Computed values

[HSE06+D3] ZrY2GeSe6 in P2/c: average volume per atom = 26.0 A^3/atom
[HSE06] Cr2SiO6 in P4_2/mnm: average volume per atom = 8.7 A^3/atom
[r²SCAN] Ta4Mn7Si in P-3m1: average volume per atom = 13.5 A^3/atom
[r2SCAN+U] NiCu3O5 in P-1: average volume per atom = 10.6 A^3/atom